- YNbSi (space group P4/nmm), (100) surface, 11.9 Å film: r2SCAN meta-GGA DOS near E_F (about ±0.2 eV) 0.916 states/eV per atom
- RuTi3(010) (space group Immm), 8.9 Å film: rMS-RPBEl DOS near E_F (about ±0.2 eV) 1.128 states/eV per atom
- ordered Ta1.5Nb2.5N3 (space group Amm2): r2SCAN meta-GGA bulk modulus B_0 308 GPa
- TaO2 (space group P21/c), (010) surface, 9.6 Å film: r2SCAN meta-GGA CBM depth below vacuum 3.88 eV
- ordered AgSe0.5S1.5 (space group Cc): HSE06 hybrid DFT calculated band-gap energy 2.58 eV
- In2AgPSe2(100) (space group I-4m2), 6.3 Å film: MACE-MPA-0 (machine-learned potential) surface energy 0.41 J/m2
- Ni2Pt2Pd2Fe3 (space group Cm): r2SCAN meta-GGA average distance between Pt and its 12 nearest neighbours 2.666 Å, average distance between Pd and its 12 nearest neighbours 2.666 Å
- Zn3Pd5Sr4 (space group P-6m2), copper incorporated on the palladium sublattice (site 2 of 4), 1 in 15: HSE06 hybrid DFT DOS near E_F (about ±0.4 eV) 0.347 states/eV per atom
- Mo2As3 (space group C2/m): MS-PBEl DOS near E_F (about ±0.4 eV) 0.417 states/eV per atom
- Fr2ScTlBr6 (space group Fm-3m), neutral Sc-on-Br antisite, 30-atom cell: r²SCAN+D3(BJ)-ATM net magnetic moment of the simulation cell (spin only) 4 Bohr magnetons, maximum local spin moment 1.089 Bohr magnetons
- HfMgAs2(11-20) (space group R3m), 5.7 Å film: r2SCAN meta-GGA E_vac − E_VBM 4.59 eV
- ordered Hg0.4Zn0.6Se0.6Te0.4 (space group Cm), iron incorporated on the zinc sublattice (site 1 of 3), 1 in 9: HSE06 hybrid DFT calculated maximum gap around the Fermi energy 0.785 eV, calculated gap between the highest occupied and lowest unoccupied levels 0.785 eV, net magnetic moment of the simulation cell (spin only) 4 Bohr magnetons, maximum local spin moment 3.538 Bohr magnetons
- Al7Cu2Co5 (space group P4/mmm), iridium incorporated on the cobalt sublattice (site 2 of 3), 20% Ir: HSE06 hybrid DFT (remark: doubtful: the cells may be in different spin or electronic states, so their differences needn't come from the stated change) DOS near E_F (about ±0.4 eV) 0.224 states/eV per atom
- Bi2SSeI2 (space group Pm): HSE06+D3 electron effective mass m* 0.28 m_0
- PdCo3Fe4(100) (space group I4/mmm), 5.8 Å film: DFT (PBEsol) DOS near E_F (about ±0.2 eV) 0.922 states/eV per atom, spin polarization near the Fermi level -70.62 %, maximum local spin moment 2.989 Bohr magnetons
- MnRb2Cl5Br (space group I4mm), neutral manganese vacancy, 36-atom cell: DFT (PBEsol) calculated maximum gap around the Fermi energy 0.707 eV, calculated gap between the highest occupied and lowest unoccupied levels 0.707 eV
- ordered Zr0.5Ti2.5Pt2Ni (space group Pm): BEEF-vdW (remark: doubtful: it includes the strain energy of another functional's geometry) enthalpy of mixing ΔH_mix from the P21/m end members Ti3Pt2Ni and Zr3Pt2Ni 12.45 meV per atom
- Ni2TiNa2S4 (space group C2/m): r2SCAN meta-GGA bulk modulus B_0 62 GPa
- Cs2GeCl5Br(100) (space group I4mm), 14.7 Å film: HSE06 hybrid DFT E_vac − E_VBM 7.55 eV
- WMoPt4 (space group P4/mmm), (110) surface, 5.8 Å film: HISS+SOC (remark: doubtful: it includes the strain energy of another functional's geometry) surface energy 2.92 J/m2
- Ta3W3Mo2 (space group Amm2), Nb substituting for Ta (next to 2 Mo, 2 Ta and 4 W), 1 in 12: PET-MAD-S 1.6 (machine-learned potential) ΔE_sub 0.09 eV
- Ga2Zr2La (space group I4/mmm), neutral gallium-on-zirconium antisite defect, 25-atom cell: N12 DOS near E_F (about ±0.4 eV) 1.079 states/eV per atom
- In6ScCa (space group P4/mmm), neutral scandium vacancy, 32-atom cell, from the pure elements: r2SCAN meta-GGA formation enthalpy 1.65 eV
- t-VLaO4, antimony incorporated on the vanadium sublattice, 1 in 6: r2SCAN meta-GGA lattice parameter a 7.485 Å, unit cell dimension c 6.616 Å, average bond length at the dopant site (4 nearest neighbors) 1.872 Å, volume change per atom 1.631 %
- TaCaGe(101) (space group P4/nmm), 10.8 Å film: r²SCAN+SOC calculated band-gap energy 0.00 eV
- Ir7V (space group Fm-3m), neutral oxygen interstitial, 32-atom cell, Ir-rich: r²SCAN+D3(BJ) (remark: doubtful) formation enthalpy 0.72 eV
- Zr3TiN4 (space group P-1), C substituting for N (next to 1 Ti and 5 Zr), 1 in 16: DFT (PBEsol) ΔE_sub 1.81 eV
- Al2GaP3 (space group P3m1), neutral phosphorus vacancy (next to 3 Al and 1 Ga), 24-atom cell: DFT (PBEsol) (remark: doubtful: the moment doesn't fit the electron count, so bands are partly filled on this k-mesh) net magnetic moment of the simulation cell (spin only) 0.776 Bohr magnetons, maximum local spin moment 0.049 Bohr magnetons
- HfZr2Ga2 (space group P4/mbm): r2SCAN meta-GGA Hill shear modulus 78.11 GPa, VRH-averaged elastic modulus E 193.2 GPa, elastic modulus C11 225.3 GPa, elastic modulus C12 68.19 GPa, elastic modulus C13 87.83 GPa, elastic modulus C33 168.7 GPa
- CuPt5Co4(110) (space group P4/mmm), 7.6 Å film: r2SCAN meta-GGA electron work function 5.07 eV
- Sc3Cu6Ga5 (space group C2/m), neutral Cu vacancy (next to 5 Cu, 4 Ga and 2 Sc), 28-atom cell: r2SCAN meta-GGA DOS near E_F (about ±0.4 eV) 0.480 states/eV per atom
- AgCu2Al2 (space group P4/mbm), (100) surface, 7.1 Å film: r2SCAN meta-GGA surface energy 1.16 J/m2